PBEsol ΔSCF on r2SCAN geometries run on BN (space group No. 216), (Mg_B–O_N) defect complex, charge 0, atom: N with 3 B at 1.50 to 1.51 Å and 1 Mg at 1.82 Å, 1.8 Å from the defect (remark: such values missed their lab check) finished: N 1s core-level shift relative to the perfect crystal = -1.39 eV
r2SCAN ΔSCF on r2SCAN+rVV10 geometries run on bare Ir(111), N atom (in C2CoNO3; bonded to O and Co, and to Ir of the surface) of reacted Co(CO)3(NO) (split into C2CoNO3 (on Ir) and CO (on Ir)), coverage 0.98 per nm² (remark: not checked against measurements; other products may be lower) finished: N 1s BE shift (adsorbate-free surface WF added, ref. N bound to O and Co in Co(CO)3(NO) gas) = -2.71 eV, initial-state part of the N 1s shift (relative to N bonded to O and Co in gaseous Co(CO)3(NO), after adding the adsorbate-free surface's work function) = 0.44 eV, final-state (screening) part of the N 1s shift (relative to N bonded to O and Co in gaseous Co(CO)3(NO), after adding the adsorbate-free surface's work function) = -3.15 eV
HSE06 ΔSCF run on SiO2 on the polar faces of GaN, N atom (bonded to 4 Ga at 1.86 to 1.99 Å; 3.1 Å from the defect's centre; 1.4 Å into the GaN from the interface at the Ga face (0001) of GaN) at an N vacancy (charge +3; 3.9 Å into the GaN from the interface at the Ga face (0001) of GaN) in a stack (remark: atoms' shifts narrowly missed their lab check; one small model of the interface; an unsure alignment) finished: defect-induced shift in the N 1s binding energy of the same atom = 1.55 eV
RPBE ΔSCF on r2SCAN+rVV10 geometries run on bare Ru(0001), N atom (bonded to 2 C and W, and to Ru of the surface) of intact adsorbed W(NtBu)2(NMe2)2, coverage 0.63 per nm² (remark: not checked against measurements; partly dissociated, with a bond stretched by over 18%; at best metastable, as a reacted form is lower) finished: core-level N 1s binding-energy shift (relative to N bonded to 2 C and W in gaseous W(NtBu)2(NMe2)2, after adding the adsorbate-free surface's work function) = -0.32 eV